First-principles data

TaHfSi₂CGe₃ (space group Cm) | r²SCAN | mean distance from the Ta site to its 2 nearest neighbours 2.079 Å